Relaxed structures from a DFT study of a C vacancy near the interface of SiO2 on the polar faces of 4H-SiC (model 3)

They can include metastable forms and reference structures, such as a clean host or a free molecule. Learned potentials proposed many of the starting structures, and made any amorphous part.

A periodic cell (C181H16O124Si238, charge -2), relaxed in HSE06:
559
Lattice="10.6704 11.089 0 -11.524 11.089 0 -0.2774 0.1456 26.3739" pbc="T T T"
C 4.122 4.483 0.614
C 3.284 7.469 0.606
C 3.701 15.576 0.61
C 2.854 18.57 0.594
C 1.958 2.175 0.749
C -0.961 3.005 0.746
C -5.581 9.641 0.683
C 5.515 9.627 0.701
C -3.481 11.869 0.666
C 7.611 11.867 0.689
C -6.491 12.606 0.7
C 4.61 12.601 0.716
C -1.383 14.091 0.724
C -4.386 14.843 0.676
C 6.716 14.846 0.686
C 0.735 16.301 0.749
C 1.166 5.212 0.771
C -1.789 5.959 0.809
C -4.775 6.704 0.768
C 6.317 6.698 0.766
C 0.345 8.161 0.811
C -2.574 8.971 0.824
C 8.52 8.975 0.812
C -8.682 10.406 0.833
C 2.419 10.398 0.844
C -11.484 11.136 0.756
C -0.381 11.132 0.754
C 1.54 13.26 0.754
C -2.219 17.05 0.784
C -0.087 19.255 0.795
Si -7.811 13.828 1.243
Si 3.294 13.829 1.249
Si -2.24 4.235 1.339
Si 2.879 5.726 1.297
Si -6.077 7.937 1.308
Si 5.021 7.92 1.331
Si -6.907 10.88 1.29
Si 4.194 10.869 1.302
Si -1.744 12.347 1.284
Si 9.35 12.346 1.294
Si -4.78 13.106 1.311
Si 6.316 13.107 1.326
Si 0.308 14.577 1.344
Si -2.666 15.321 1.317
Si -5.67 16.06 1.314
Si 5.429 16.064 1.313
Si 2.444 16.822 1.274
Si -3.488 18.288 1.344
Si 0.734 3.488 1.359
Si -0.093 6.447 1.394
Si -3.057 7.197 1.363
Si 2.041 8.645 1.396
Si -0.857 9.436 1.424
Si -3.911 10.177 1.371
Si 7.183 10.17 1.386
Si -0.526 17.538 1.372
Si 1.607 19.744 1.381
Si -1.289 20.527 1.417
Si -9.894 11.627 1.629
Si 1.207 11.623 1.632
C 0.753 3.49 3.244
C -2.236 4.229 3.227
C 2.908 5.716 3.204
C -3.07 7.208 3.241
C -6.08 7.934 3.199
C 5.021 7.916 3.224
C -3.921 10.153 3.237
C -6.924 10.879 3.195
C 4.177 10.87 3.212
C -1.787 12.356 3.199
C 9.308 12.357 3.211
C -4.785 13.094 3.183
C 6.307 13.102 3.209
C -7.806 13.837 3.152
C 3.303 13.839 3.171
C 0.33 14.577 3.228
C -2.656 15.313 3.196
C -5.65 16.049 3.188
C 5.439 16.061 3.198
C 2.465 16.811 3.179
C -0.517 17.541 3.248
C -3.497 18.306 3.215
C -0.082 6.45 3.271
C 2.055 8.651 3.278
C -0.908 9.417 3.294
C 7.173 10.153 3.251
C 1.619 19.748 3.26
C -1.341 20.509 3.287
C -9.906 11.624 3.415
C 1.196 11.62 3.419
Si 2.47 3.988 3.844
Si -3.514 5.468 3.846
Si -5.216 11.379 3.848
Si -3.083 13.595 3.839
Si 8.019 13.591 3.848
Si -6.085 14.32 3.804
Si 5.015 14.337 3.827
Si 2.037 15.081 3.833
Si -3.926 16.559 3.822
Si 4.163 17.298 3.834
Si 0.318 1.785 3.919
Si -0.523 4.727 3.876
Si 4.618 6.179 3.88
Si 1.633 6.926 3.898
Si -1.358 7.688 3.893
Si -4.365 8.427 3.853
Si 6.735 8.418 3.863
Si 3.76 9.145 3.888
Si -7.348 9.163 3.863
Si -2.21 10.647 3.879
Si 8.886 10.644 3.884
Si 5.881 11.376 3.86
Si -8.173 12.13 3.89
Si 2.926 12.123 3.896
Si -0.11 12.874 3.912
Si -0.953 15.816 3.861
Si 1.188 18.026 3.872
Si -1.792 18.777 3.882
Si 0.781 9.872 3.959
Si 0.346 20.968 3.95
C 2.47 3.986 5.739
C -3.513 5.47 5.737
C -4.366 8.421 5.741
C 6.736 8.419 5.749
C -5.217 11.366 5.727
C 5.881 11.375 5.747
C -3.091 13.604 5.727
C 8.014 13.597 5.742
C -6.091 14.289 5.658
C 5.02 14.339 5.721
C 2.043 15.08 5.731
C -0.936 15.823 5.741
C -3.892 16.575 5.673
C 4.166 17.299 5.726
C 0.324 1.782 5.793
C -0.517 4.733 5.763
C 4.652 6.153 5.792
C 1.645 6.926 5.786
C -1.361 7.687 5.778
C 3.766 9.141 5.778
C -7.352 9.164 5.751
C 0.778 9.885 5.828
C -2.221 10.643 5.763
C 8.875 10.644 5.77
C -8.195 12.119 5.768
C 2.912 12.119 5.777
C -0.102 12.869 5.785
C 1.194 18.035 5.757
C -1.79 18.785 5.764
C 0.34 20.984 5.817
Si 5.443 16.068 6.349
Si 0.77 3.508 6.396
Si -2.227 4.24 6.362
Si 2.94 5.687 6.415
Si -0.072 6.455 6.401
Si -3.079 7.198 6.369
Si -6.076 7.932 6.368
Si 5.05 7.884 6.41
Si 2.064 8.648 6.428
Si -0.945 9.413 6.416
Si -3.939 10.15 6.37
Si 7.163 10.137 6.38
Si -6.919 10.888 6.381
Si 4.182 10.871 6.394
Si -9.907 11.634 6.411
Si 1.187 11.634 6.408
Si -1.82 12.382 6.38
Si 9.291 12.368 6.391
Si -4.814 13.107 6.359
Si 6.3 13.104 6.354
Si -7.773 13.848 6.375
Si 3.318 13.853 6.37
Si 0.329 14.601 6.385
Si -2.658 15.345 6.366
Si -5.529 15.946 6.405
Si 2.465 16.803 6.372
Si -0.516 17.547 6.385
Si -3.5 18.28 6.375
Si 1.621 19.752 6.408
Si -1.372 20.499 6.418
C -2.227 4.253 8.24
C -3.077 7.209 8.249
C -1.829 12.39 8.245
C 6.29 13.11 8.234
C -4.864 13.158 8.207
C -7.846 13.809 8.245
C 3.301 13.856 8.248
C -2.709 15.397 8.213
C 5.436 16.075 8.232
C -3.454 18.354 8.246
C 0.756 3.512 8.281
C 2.944 5.682 8.296
C -0.07 6.47 8.286
C -6.083 7.932 8.252
C 5.055 7.876 8.289
C 2.058 8.655 8.313
C -0.947 9.425 8.302
C 7.16 10.147 8.264
C -3.944 10.162 8.252
C -6.945 10.878 8.257
C 4.17 10.874 8.271
C -9.933 11.632 8.299
C 1.175 11.64 8.297
C 9.286 12.374 8.263
C 0.313 14.608 8.268
C 2.459 16.81 8.258
C -0.502 17.576 8.27
C 1.612 19.762 8.293
C -1.365 20.526 8.303
Si -4.794 15.255 8.638
Si -3.943 3.756 8.831
Si -3.566 11.947 8.83
Si -6.532 12.631 8.843
Si -1.458 14.141 8.844
Si -0.107 0.06 8.93
Si 2.028 2.268 8.918
Si -0.951 3.009 8.876
Si 1.22 5.228 8.923
Si -1.787 5.985 8.878
Si -4.786 6.716 8.858
Si 3.348 7.4 8.939
Si 0.341 8.196 8.947
Si -2.658 8.936 8.91
Si 5.459 9.621 8.893
Si -5.655 9.666 8.869
Si -8.643 10.401 8.908
Si 2.46 10.392 8.918
Si -0.554 11.167 8.919
Si 7.578 11.873 8.862
Si 4.572 12.616 8.869
Si 1.593 13.377 8.91
Si 3.723 15.576 8.879
Si 0.746 16.332 8.898
Si -2.229 17.081 8.852
Si -5.102 17.712 8.93
Si 2.88 18.527 8.912
Si -0.095 19.29 8.937
Si -3.063 20.021 8.918
Si -7.275 15.474 8.958
C -4.435 14.919 10.614
C -3.943 3.764 10.693
C -4.786 6.725 10.734
C -3.546 11.893 10.704
C 7.567 11.869 10.733
C -6.557 12.637 10.735
C -1.41 14.108 10.726
C -2.215 17.102 10.746
C -0.122 0.076 10.841
C 2.028 2.29 10.83
C -0.958 3.003 10.754
C 1.162 5.252 10.822
C -1.787 5.997 10.761
C 6.321 6.767 10.817
C -2.652 8.923 10.821
C -5.665 9.661 10.754
C 5.435 9.665 10.777
C -8.652 10.413 10.804
C 2.446 10.414 10.813
C -0.557 11.173 10.828
C 4.555 12.633 10.752
C 1.601 13.39 10.817
C 3.71 15.586 10.771
C 0.74 16.343 10.798
C 2.866 18.529 10.821
C -3.068 20.013 10.835
C 4.095 4.488 10.858
C 3.298 7.434 10.853
C 0.331 8.222 10.866
C -0.094 19.311 10.858
Si -4.831 13.183 11.203
Si -2.713 15.366 11.235
Si -2.223 4.259 11.3
Si -5.232 4.997 11.289
Si 6.285 13.119 11.271
Si -5.681 16.106 11.307
Si 0.733 3.524 11.41
Si -3.082 7.176 11.418
Si -6.081 7.933 11.371
Si 5.023 7.938 11.411
Si 7.149 10.146 11.383
Si -3.955 10.173 11.354
Si -6.935 10.913 11.368
Si 4.163 10.901 11.387
Si -9.926 11.657 11.433
Si 1.164 11.661 11.423
Si -1.885 12.412 11.39
Si 9.231 12.392 11.421
Si 0.278 14.62 11.381
Si -0.531 17.579 11.441
Si -3.505 18.269 11.448
Si 2.853 5.704 11.501
Si -0.094 6.491 11.458
Si -9.055 8.708 11.479
Si 2.048 8.701 11.493
Si -0.959 9.457 11.498
Si -7.782 13.874 11.482
Si 3.317 13.878 11.454
Si 2.432 16.801 11.457
Si -1.38 20.538 11.508
C -4.826 13.123 13.034
C -2.197 4.274 13.124
C -5.252 5.005 13.103
C 6.277 13.102 13.081
C -2.643 15.37 13.08
C -5.689 16.106 13.136
C -6.078 7.898 13.245
C -3.969 10.136 13.233
C 0.7 3.535 13.294
C -3.082 7.127 13.344
C 5.011 7.906 13.288
C 7.132 10.125 13.26
C -6.915 10.902 13.257
C 4.18 10.902 13.276
C -9.926 11.692 13.32
C 1.165 11.699 13.308
C -1.931 12.415 13.321
C 9.172 12.408 13.348
C 0.262 14.628 13.267
C -0.075 6.51 13.382
C -9.023 8.739 13.418
C 2.069 8.742 13.437
C 3.354 13.89 13.437
C 2.428 16.782 13.42
C -0.497 17.596 13.366
C -3.494 18.216 13.38
C 2.844 5.699 13.467
C -0.957 9.484 13.461
C -7.74 13.879 13.468
C -1.375 20.567 13.472
Si -5.207 11.462 13.724
Si 0.23 1.811 13.832
Si -2.827 2.674 13.841
Si -4.366 8.379 13.811
Si 6.733 8.365 13.842
Si 5.89 11.439 13.763
Si -0.209 12.907 13.81
Si -3.261 13.772 13.804
Si -1.04 15.869 13.847
Si 4.195 17.247 13.84
Si -0.59 4.781 13.88
Si -3.572 5.286 13.857
Si 4.619 6.161 13.872
Si -7.248 9.182 13.938
Si -8.17 12.126 13.914
Si 2.919 12.132 13.904
Si -5.883 14.41 13.869
Si 5.209 14.409 13.866
Si -4 16.37 13.863
Si 2.382 3.929 14.044
Si 1.635 7.018 14.046
Si -1.398 7.708 13.996
Si 3.844 9.182 13.971
Si -2.335 10.691 13.964
Si 8.77 10.676 13.986
Si 1.941 15.022 14.012
Si 1.212 18.102 14.015
Si -1.81 18.79 14.011
Si -10.3 10.008 14.056
Si 0.79 10.017 14.052
C -3.948 3.752 15.082
C -4.358 14.822 15.076
O -5.08 11.683 15.346
O 0.077 1.875 15.446
O -4.394 8.275 15.439
O 6.023 11.668 15.381
O -0.353 12.974 15.426
O -0.887 4.857 15.518
O -6.252 5.956 15.455
O 4.842 5.968 15.489
H -1.423 7.681 15.479
O 6.702 8.28 15.472
O -8.112 11.927 15.539
O 2.974 11.953 15.531
O -1.333 15.945 15.49
H -1.793 18.768 15.495
O -6.876 9.153 15.573
O 4.217 9.171 15.608
O -2.652 10.706 15.604
O 8.455 10.692 15.625
O 1.601 14.746 15.649
O 2.032 3.646 15.68
O 1.734 7.222 15.692
O -10.099 10.251 15.709
O 0.988 10.272 15.702
O 1.336 18.301 15.658
H -3.944 3.746 16.166
H -4.341 14.802 16.16
Si -4.002 11.13 16.409
Si 7.108 11.114 16.438
Si 0.997 2.655 16.509
Si -5.55 8.763 16.456
Si 5.544 8.766 16.487
Si 0.564 13.759 16.486
Si -9.144 11.264 16.583
Si 1.943 11.284 16.577
Si 4.279 17.157 17.047
Si -0.583 4.895 17.099
Si 4.707 6.073 17.076
Si -1.022 15.996 17.07
Si 1.851 6.773 17.237
O -4.811 9.977 17.237
Si 1.428 17.863 17.208
O 6.295 9.973 17.273
O -9.838 12.542 17.328
O 1.252 12.566 17.316
O -3.634 12.302 17.442
O -0.016 3.434 17.504
O 0.595 5.867 17.529
O 3.175 5.909 17.504
O -5.877 7.55 17.477
O 5.215 7.557 17.511
O 7.49 12.293 17.459
O -0.444 14.541 17.481
O 0.157 16.974 17.485
O 2.748 16.993 17.476
O -8.395 10.544 17.81
O 2.679 10.558 17.809
O -6.022 15.972 17.807
O 5.069 15.967 17.783
O -1.771 5.509 18.025
O -2.197 16.601 18.017
O 1.81 7.864 18.433
O 1.391 18.949 18.41
Si -3.924 12.754 18.939
Si 7.177 12.763 18.946
O -4.48 14.27 19.005
O 6.602 14.271 18.982
Si -5.788 15.199 19.2
Si 5.293 15.197 19.18
Si -1.47 6.276 19.446
O -0.592 7.656 19.45
Si -8.512 10.538 19.42
Si 2.563 10.547 19.419
Si -1.9 17.372 19.437
O -1.008 18.743 19.437
O -7.043 14.271 19.631
O 4.039 14.268 19.611
Si 0.907 8.227 19.736
O -5 11.779 19.671
O 6.106 11.782 19.677
Si 0.493 19.311 19.719
O -9.928 9.831 19.847
O -2.527 12.659 19.756
O 8.564 12.707 19.781
O -7.256 9.623 19.908
O 3.821 9.637 19.91
O 1.151 9.838 19.854
O -2.921 6.684 20.01
O -3.351 17.8 19.984
O -8.448 12.033 20.063
O 2.625 12.042 20.059
O -5.111 5.216 20.323
O -5.519 16.311 20.34
O -0.685 5.177 20.358
O -1.133 16.278 20.37
O -5.216 7.863 20.523
O 5.865 7.878 20.497
Si 3.416 13.282 20.746
Si -4.322 6.544 20.786
Si -7.667 13.276 20.757
Si -4.748 17.662 20.77
Si -6.314 8.941 21.03
Si 4.768 8.947 21.023
O 1.359 7.635 21.187
O 0.946 18.715 21.168
Si -5.238 11.697 21.282
Si 5.85 11.701 21.284
Si -2.449 12.733 21.362
Si 8.621 12.783 21.387
O -5.502 10.166 21.729
O 5.58 10.17 21.729
O -6.488 12.637 21.666
O 4.595 12.64 21.653
O -8.59 14.148 21.749
O 2.502 14.159 21.739
O -1.673 3.187 21.825
Si -0.735 4.495 21.818
O -2.034 14.215 21.791
Si -1.163 15.563 21.815
O 3.811 8.144 22.036
O -7.281 8.153 22.043
O -1.406 11.679 21.988
O 9.686 11.751 22.013
O -3.91 12.326 21.956
O 7.168 12.338 21.971
O 2.795 5.707 22.095
O 2.388 16.805 22.097
Si 2.475 7.283 22.308
O -4.401 17.507 22.345
Si 2.054 18.379 22.302
O 0.704 4.141 22.426
O -3.984 6.346 22.361
O 0.286 15.264 22.433
Si 2.303 4.258 22.623
Si 1.887 15.36 22.621
O -1.444 5.559 22.782
O -1.92 16.565 22.805
O -2.296 9.578 23.279
O 8.744 9.65 23.273
Si -2.845 5.961 23.431
Si -1.58 11.022 23.448
Si -3.287 17.09 23.427
Si 9.496 11.073 23.461
O 2.041 7.591 23.873
O 1.607 18.697 23.862
O -11.229 11.044 24.125
O -0.113 11.041 24.122
O 2.701 4.186 24.204
O 2.3 15.279 24.199
O -2.473 7.234 24.327
O -2.819 18.374 24.268
Si -3.022 8.718 24.442
O -2.51 11.868 24.447
Si -3.444 19.826 24.432
O -3.305 4.846 24.474
O 6.478 8.595 24.549
O -4.629 8.656 24.523
O 8.591 11.934 24.473
O -3.846 16.06 24.505
O -6.272 15.148 24.628
O 4.866 15.24 24.617
O -7.121 9.109 24.696
O 3.99 9.076 24.705
O -5.158 11.131 24.683
O 5.976 11.067 24.691
O -4.313 13.54 24.659
O 6.663 13.484 24.689
O 4.086 6.375 24.768
O 3.651 17.493 24.767
Si 3.911 4.795 25.125
Si -7.918 7.734 25.064
Si 3.189 7.705 25.075
Si 3.498 15.912 25.12
Si 5.406 9.642 25.226
Si -5.706 9.69 25.207
Si -3.926 12.084 25.194
Si 7.16 12.064 25.217
Si 6.334 14.947 25.21
Si -4.778 14.959 25.207
Si -10.705 11.484 25.581
Si 0.407 11.472 25.582
O 1.355 1.966 25.723
O 0.955 13.04 25.727
O -2.523 9.388 25.812
O 8.558 9.423 25.802
O 1.752 10.537 25.808
O -9.354 10.555 25.799
H -1.202 3.174 26.023
H 0.84 5.355 26.047
H 6.047 6.849 26.047
H -5.031 6.852 26.048
H -6.767 12.732 25.977
H 4.34 12.725 25.992
H -1.618 14.251 26.001
H 0.405 16.44 26.025
H -2.029 6.123 26.094
H 0.07 8.316 26.089
H -2.46 17.217 26.07
H -0.367 19.417 26.073
